Computed values

Calculations on CF3CO* on N-precovered Rh(111), 4.0 N nm⁻² (1.01 nm² surface supercell) with rev-vdW-DF2 yield a minimum bond length from adsorbed-species oxygen to surface rhodium of 2.08 Å, a minimum bond length from adsorbed-species carbon to surface rhodium of 2.11 Å, a length of the O–C bond in the adsorbed state of 1.28 Å, a C–C bond length in the adsorbate of 1.55 Å and a longest C-F bond length in the adsorbate of 1.36 Å.